Calculated properties

AgCsSiF6 (P312, trigonal)
functional: HSE06
calculated smallest direct gap: 5.447 eV

ordered Zn0.5Mg0.5Se0.25Te0.75 (R3m, rhombohedral), +2% uniaxial strain along [11-20], other dimensions held
functional: r²SCAN
lowest optical phonon at the zone centre (negative if imaginary): 33.07 cm⁻¹

Mo2WS4Te2 (Cm, monoclinic), -1% uniaxial strain along [010]
functional: rVV10
energy relative to the unstrained cell: 1.091 meV/atom
uniaxial stress, positive in tension: -1.647 GPa

Na2RbGd3S6 (C2/m, monoclinic)
functional: SevenNet-0 (machine-learned potential)
lowest optical phonon at the zone centre (negative if imaginary): 66.12 cm⁻¹

ZrScBa2O6 (Fm-3m, cubic)
functional: r²SCAN
bulk modulus: 142 GPa

CuZn2Ga (Pmm2)
functional: r²SCAN+SOC
volume: 13.8 Å³/atom

K2AgAuTe2 (P-6m2)
functional: LDA
calculated band gap: 0.00 eV

Sr4O2SBr2 (C2/m, monoclinic)
functional: r²SCAN
remark: doubtful: two programs disagree under PBEsol
mean distance to the nearest neighbour: 2.601 Å
lattice constant a: 16.05 Å

V2YGe2 (I4/mmm, tetragonal)
functional: mBEEF
volume: 17.2 Å³/atom

L12 CdPt3
functional: r²SCAN
remark: doubtful
density of states within about 0.2 eV of the Fermi level: 0.940 states/eV per atom
mean Fermi velocity: 4.201 10⁵ m/s

CuSrGe3 (I4mm, tetragonal)
functional: rSCAN
volume: 19.9 Å³/atom

HfNiCu (I4mm)
functional: MACE-MPA-0 (machine-learned potential)
elastic constant C44: 67.60 GPa
Poisson's ratio (Hill average): 0.293
longitudinal speed of sound in a polycrystal: 4.598 km/s
transverse speed of sound in a polycrystal: 2.489 km/s
elastic Debye temperature: 336.1 K

Cs2TiSe3 (Cmcm), -1% biaxial strain in the (010) plane
functional: RS-DDH
calculated band gap: 2.17 eV

InIr2Ta (Fm-3m, cubic)
functional: PBEsol
density of states within about 0.2 eV of the Fermi level: 1.271 states/eV per atom
mean Fermi velocity: 2.461 10⁵ m/s

PtRb2Te2 (Immm, orthorhombic)
functional: WC
volume: 34.2 Å³/atom

In8PAs5Sb2 (R3m)
functional: PET-OMAD-S+D3(BJ) (machine-learned potential)
bulk modulus: 56 GPa

Sn3GeC2 (I-4m2)
functional: r²SCAN
remark: doubtful: the cell and its end members may not have kept one structure
energy of mixing from Ge2C and Sn2C in the I-4m2 structure: 15.26 meV/atom

stannite Cu2ZnSiTe4 (I-42m), +1.5% uniaxial strain along [110], other dimensions held
functional: r²SCAN
mean distance to the nearest neighbour: 2.581 Å
shortest distance from Zn to its first shell of neighbours: 2.681 Å
longest distance from Zn to its first shell of neighbours: 2.698 Å

LaBiInS4Cl (Cm)
functional: mBEEF
remark: doubtful: it includes the strain energy of another functional's geometry
formation energy: -1.23 eV/atom

Zn3InMgCa (I4/mmm, tetragonal)
functional: r²SCAN
volume: 20.1 Å³/atom

SrYAl2 (Amm2), on the lattice of SrCaAl2
functional: PBEsol
mean distance to the nearest neighbour: 2.996 Å
mean distance from the Y site to its 6 nearest neighbours: 3.154 Å

RbScO2 (P4/nmm)
functional: PBEsol
bulk modulus: 64 GPa

Sr2Ir2AlSi (P4mm), -4.5% biaxial strain in the (001) plane
functional: MACE-MPA-0 (machine-learned potential)
lowest optical phonon at the zone centre (negative if imaginary): 90.08 cm⁻¹

Al2PSb (Pmc21), +2.4% uniaxial strain along [001], other dimensions held
functional: r²SCAN+D3(BJ)-ATM
lowest optical phonon at the zone centre (negative if imaginary): 60.05 cm⁻¹